First-principles data

The reaction O-InMe(dmp)* + NH3 → O-In(NH2)(dmp)* + CH4 (co-reactant's ligand exchange; following O-H* + InMe2(dmp) → O-InMe(dmp)* + CH4; the grafted In is bonded to one O of the surface; dmp = 3-dimethylaminopropyl) on (101)-oriented alpha-cristobalite SiO₂ with a silanol number of 4.9 OH/nm2 (all single silanols) (simulation cell of area 1.63 nm²) was studied in transition-state theory on rev-vdW-DF2//r2SCAN+rVV10 (remark: r2SCAN+rVV10 missed its lab check on barriers; a higher saddle may lie on the way), where its log10 k for the surface reaction of the adsorbed reactant (k in s⁻¹, 300 °C) equals 1.7 and its log10 k for the surface reaction of the adsorbed reactant (k in s⁻¹, 400 °C) equals 3.2.